Compound  Space group  System  Theory  Remark  Result
Ti3W4  No. 69  +1.6% strain along the [001] axis, no transverse cell relaxation  EAM (force field)  -  E_strained − E_unstrained 4.058 meV/atom; σ_uniaxial (tensile > 0) 4.763 GPa
ordered Sn0.5Ge0.5  No. 186  +1.2% isotropic strain within the (11-20) plane  GGA-PBE  -  E_strained − E_unstrained 2.639 meV/atom; average in-plane stress (σxx + σyy)/2 (tensile > 0) 1.153 GPa
ordered Cd0.5Hg0.5S0.5Te0.5  No. 160  -3% isotropic strain within the (0001) plane  Stillinger-Weber (force field)  -  E_strained − E_unstrained 14.78 meV/atom; average in-plane stress (σxx + σyy)/2 (tensile > 0) -2.784 GPa
CdSnSiGeO7  No. 1  +2% isotropic strain within the (001) plane  SevenNet-0+D3(BJ) (machine-learned potential)  -  E_strained − E_unstrained 6.022 meV/atom; average in-plane stress (σxx + σyy)/2 (tensile > 0) 3.744 GPa
Zn3S2Se  No. 21  +2.4% [010] uniaxial strain  GGA-PBE  -  E_strained − E_unstrained 2.614 meV/atom; σ_uniaxial (tensile > 0) 2.166 GPa
Sc2SeTe2  No. 187  under biaxial strain of +2% in the (0001) plane, other dimensions fixed  PET-OMAD-S (machine-learned potential)  -  E_strained − E_unstrained 10.52 meV/atom; average in-plane stress (σxx + σyy)/2 (tensile > 0) 2.727 GPa
ordered Hf0.5Zr0.5O2  No. 115  under biaxial strain of +4.5% in the (001) plane, other dimensions fixed  revPBE  -  E_strained − E_unstrained 71.31 meV/atom; average in-plane stress (σxx + σyy)/2 (tensile > 0) 20.08 GPa
ordered InSb0.6As0.4  No. 119  -0.75% isotropic strain within the (001) plane  vdW-DF2  doubtful  E_strained − E_unstrained 0.575 meV/atom
ordered Ba0.5Sr0.5TiO3  No. 99  under biaxial strain of +1.6% in the (001) plane, other dimensions fixed  r²SCAN  -  E_strained − E_unstrained 8.114 meV/atom; average in-plane stress (σxx + σyy)/2 (tensile > 0) 6.265 GPa
MgZnO2  R-3m  -4.5% biaxial strain in the (0001) plane  MACE-MPA-0 (machine-learned potential)  -  E_strained − E_unstrained 45.03 meV/atom; average in-plane stress (σxx + σyy)/2 (tensile > 0) -16.99 GPa
In2AlSb3  P3m1  -2% uniaxial strain along [11-20]  DFT-LDA  -  E_strained − E_unstrained 3.055 meV/atom; σ_uniaxial (tensile > 0) -1.419 GPa
MoFeNi2P2  Amm2  +2% biaxial strain in the (001) plane  SevenNet-0 (machine-learned potential)  -  E_strained − E_unstrained 6.822 meV/atom; average in-plane stress (σxx + σyy)/2 (tensile > 0) 4.614 GPa
ScFeRh  No. 74  under biaxial strain of +3% in the (001) plane, other dimensions fixed  PET-OMat-S (machine-learned potential)  -  E_strained − E_unstrained 22.28 meV/atom; average in-plane stress (σxx + σyy)/2 (tensile > 0) 7.560 GPa
ordered PbHf0.8Zr0.2O3  No. 35  +2% isotropic strain within the (001) plane  GGA-PBE  -  E_strained − E_unstrained 7.429 meV/atom; average in-plane stress (σxx + σyy)/2 (tensile > 0) 3.961 GPa
ZnO  No. 123  +1.2% isotropic strain within the (001) plane  DFT-LDA  -  E_strained − E_unstrained 6.007 meV/atom
ordered In0.25Ga0.75Te  No. 156  +2% [1-100] uniaxial strain  PET-OMat-S+D3(BJ) (machine-learned potential)  -  E_strained − E_unstrained 2.150 meV/atom; σ_uniaxial (tensile > 0) 1.099 GPa
LaPt2GeSi  No. 25  +3% isotropic strain within the (100) plane  PET-OMat-S (machine-learned potential)  -  E_strained − E_unstrained 18.68 meV/atom; average in-plane stress (σxx + σyy)/2 (tensile > 0) 5.055 GPa
GdFe4Al8  No. 139  -2.4% isotropic strain within the (001) plane  MACE-MPA-0 (machine-learned potential)  -  E_strained − E_unstrained 14.45 meV/atom; average in-plane stress (σxx + σyy)/2 (tensile > 0) -6.879 GPa
LiCaGaAs2  No. 156  under biaxial strain of -3.6% in the (0001) plane, other dimensions fixed  GGA-PBEsol  -  E_strained − E_unstrained 25.01 meV/atom; average in-plane stress (σxx + σyy)/2 (tensile > 0) -5.621 GPa
w-BN  No. 186  -1.5% [11-20] uniaxial strain  MACE-MPA-0 (machine-learned potential)  -  E_strained − E_unstrained 3.488 meV/atom; σ_uniaxial (tensile > 0) -12.95 GPa
ordered Cd0.5Zn0.5S0.75Se0.25  No. 156  +0.5% isotropic strain within the (0001) plane  Stillinger-Weber (force field)  -  E_strained − E_unstrained 0.504 meV/atom; average in-plane stress (σxx + σyy)/2 (tensile > 0) 0.697 GPa
Pb6S5Se  No. 12  +3% isotropic strain within the (100) plane  GGA-PBEsol  -  E_strained − E_unstrained 14.75 meV/atom; average in-plane stress (σxx + σyy)/2 (tensile > 0) 2.930 GPa
Ge3Si5  Pmm2  +1% biaxial strain in the (001) plane  PET-OMat-S (machine-learned potential)  -  E_strained − E_unstrained 1.863 meV/atom; average in-plane stress (σxx + σyy)/2 (tensile > 0) 1.375 GPa
Ga4PBi2Sb  I-42m  +3% uniaxial strain along [001]  GGA-PBE  -  E_strained − E_unstrained 4.146 meV/atom; σ_uniaxial (tensile > 0) 1.549 GPa